gamma-Nb₅Si₃, substitutional Gd impurity at the Nb site (8-fold site), 1 in 20 | HISS | density of states within about 0.4 eV of the Fermi energy: 0.488 states/eV per atom | DOS spin polarization near E_F: 2.06 % | total magnetic moment per cell: 4.553 μ_B | largest local magnetic moment (spin contribution): 7.045 μ_B
tetragonal AlPtCoTi (I4̄m2) | r2SCAN (remark: doubtful: the average over energy may be far from the value at the Fermi level itself, and can even change the other way) | density of states within about 0.4 eV of the Fermi energy: 0.510 states/eV per atom
rhombohedral IrFe₃ (R3̄m), neutral Ir vacancy, 32-atom cell | PBEsol | density of states within about 0.4 eV of the Fermi energy: 0.927 states/eV per atom | DOS spin polarization near E_F: -1.91 % | total magnetic moment per cell: 66.33 μ_B | largest local magnetic moment (spin contribution): 2.739 μ_B
trigonal Cu₂Ni₅Co₃ (P3m1), substitutional Fe impurity at the Co site (site 3 of 3), 16.7% Fe | HSE06 | density of states within about 0.4 eV of the Fermi energy: 0.414 states/eV per atom | DOS spin polarization near E_F: -46.53 % | total magnetic moment per cell: 21.36 μ_B | largest local magnetic moment (spin contribution): 3.177 μ_B
monoclinic Ni₄RuCo₅Rh₂ (Cm) | PBEsol (remark: doubtful: it relaxed to a cell whose proportions differ from the given one's by over 8%) | density of states within about 0.4 eV of the Fermi energy: 1.272 states/eV per atom | DOS spin polarization near E_F: -24.89 % | largest local magnetic moment (spin contribution): 1.768 μ_B | ΔH_mix relative to RhCo₃Ni₂ (Amm2) and RhRu₃Ni₂ (Amm2): 20.79 meV per atom
Ca2GaAl (Cmcm), Pb substituting for Ga, 1 in 8 | BEEF-vdW | density of states within about 0.4 eV of the Fermi energy: 0.625 states/eV per atom
FeRh2Co (I-4m2), neutral Rh vacancy (site 2 of 2), 32-atom cell | HSE12s | density of states within about 0.4 eV of the Fermi energy: 0.479 states/eV per atom | DOS spin polarization near E_F: -46.95 % | total magnetic moment per cell: 56.37 μ_B | largest local magnetic moment (spin contribution): 3.667 μ_B
trigonal Ni₆BSi₂ (P31m) | HSE12 | density of states within about 0.4 eV of the Fermi energy: 0.262 states/eV per atom
rhombohedral NbTa₂CrC₄ (R3m) | HSE06 | density of states within about 0.4 eV of the Fermi energy: 0.233 states/eV per atom | DOS spin polarization near E_F: -8.64 % | largest local magnetic moment (spin contribution): 2.474 μ_B
cubic Pd₇Mn (Fm3̄m), substitutional Cu impurity at the Pd site (next to 12 Pd), 1 in 28 | r2SCAN (remark: not the ground state) | density of states within about 0.4 eV of the Fermi energy: 0.902 states/eV per atom | DOS spin polarization near E_F: -25.49 % | largest local magnetic moment (spin contribution): 4.221 μ_B
rhombohedral Bi₂RuNaO₆ (R3), substitutional S impurity at the O site (3-fold site), 1 in 18 | PBEsol | density of states within about 0.4 eV of the Fermi energy: 0.487 states/eV per atom
trigonal Rh₂LaP₂ (P3₂21), neutral antisite P on the Rh sublattice (site 2 of 2), 30-atom cell | PBEsol | density of states within about 0.4 eV of the Fermi energy: 0.528 states/eV per atom
cubic InPd (Pm3̄m) | HSE06 | density of states within about 0.4 eV of the Fermi energy: 0.274 states/eV per atom
Zr2Nb2BiSb (Cmcm) | PBEsol | density of states within about 0.4 eV of the Fermi energy: 0.558 states/eV per atom | Hill-averaged shear modulus G_H: 33.79 GPa | Young's modulus (Voigt–Reuss–Hill average): 93.22 GPa | highest Γ-point phonon frequency of the simulation cell: 246.8 1/cm | ΔH_mix relative to ZrNbSb (I4/mmm) and ZrNbBi (I4/mmm): 6.157 meV per atom | Hill-averaged Poisson ratio: 0.380
monoclinic Ga₃NAsSb (Cm) | HISS | density of states within about 0.4 eV of the Fermi energy: 0.044 states/eV per atom
Ta5BGe3 (P63/mcm), neutral Ta vacancy (17-fold site), 36-atom cell | SOGGA | density of states within about 0.4 eV of the Fermi energy: 0.410 states/eV per atom
Ti2RhSi2 (P4/mbm) | MS-PBEl | density of states within about 0.4 eV of the Fermi energy: 0.498 states/eV per atom
RuNiGaAl (Pmmm), neutral Ni-on-Al antisite, 32-atom cell | HSE06 | density of states within about 0.4 eV of the Fermi energy: 0.206 states/eV per atom
trigonal PtRuBaO₆ (P312), neutral native O interstitial, 27-atom cell | HSE06 | density of states within about 0.4 eV of the Fermi energy: 0.077 states/eV per atom | DOS spin polarization near E_F: 78.76 % | total magnetic moment per cell: 6 μ_B | largest local magnetic moment (spin contribution): 1.636 μ_B
alpha-Sn (Fd3̄m) | rVV10 | density of states within about 0.4 eV of the Fermi energy: 0.096 states/eV per atom
Y5Ga2Sn (Fmmm), neutral Y vacancy (14-fold site), 32-atom cell | PBEsol (remark: doubtful: it relaxed to a cell whose proportions differ from the given one's by over 8%) | density of states within about 0.4 eV of the Fermi energy: 0.973 states/eV per atom
cubic Ta₂Zr (Fd3̄m), neutral H interstitial, 24-atom cell | r2SCAN+SOC | density of states within about 0.4 eV of the Fermi energy: 1.524 states/eV per atom
tetragonal SnCu₄Ba₂Sb₃ (P4̄m2), neutral Sb vacancy (5-fold site), 30-atom cell | PBEsol (remark: doubtful: this method may have relaxed the cell to another structure than the given one) | density of states within about 0.4 eV of the Fermi energy: 0.393 states/eV per atom
tetragonal YB₄ (P4/mbm), substitutional Ca impurity at the Y site, 1 in 8 | r2SCAN | density of states within about 0.4 eV of the Fermi energy: 0.117 states/eV per atom
W3GaAl3Ge2 (C2), Cd substituting for Al (next to 3 Ga, 2 Ge and 5 W), 1 in 9 | PBEsol | density of states within about 0.4 eV of the Fermi energy: 0.321 states/eV per atom
tetragonal ordered Mg₃In₀.₅Al₀.₅ (P4/mmm) | MS1 | density of states within about 0.4 eV of the Fermi energy: 0.405 states/eV per atom
NiCu5 (Amm2), neutral Cu-on-Ni antisite, 36-atom cell | r2SCAN+rVV10 | density of states within about 0.4 eV of the Fermi energy: 0.444 states/eV per atom
hexagonal MoTi₂C₂Si (P6₃mc), substitutional Al impurity at the Ti site (3-fold site), 1 in 16 | HSE06 | density of states within about 0.4 eV of the Fermi energy: 0.237 states/eV per atom
tetragonal Bi₂Pt₇CaP₂ (I4/mmm), substitutional Cu impurity at the Pt site (12-fold site), 1 in 14 | HSE06 | density of states within about 0.4 eV of the Fermi energy: 0.294 states/eV per atom
monoclinic Nb₃Ca₂O₈ (C2/m), substitutional Sb impurity at the Nb site (site 2 of 2), 1 in 6 | r2SCAN (remark: doubtful: the average over energy may be far from the value at the Fermi level itself, and can even change the other way) | density of states within about 0.4 eV of the Fermi energy: 0.200 states/eV per atom
Sr2Ir2GaGe (P4mm), Zn substituting for Ge, 1 in 4 | r2SCAN | density of states within about 0.4 eV of the Fermi energy: 0.391 states/eV per atom
tetragonal Pt₃ZrCa₂Ge₄ (P4̄m2), neutral Pt vacancy (8-fold site), 30-atom cell | OFR2 | density of states within about 0.4 eV of the Fermi energy: 0.473 states/eV per atom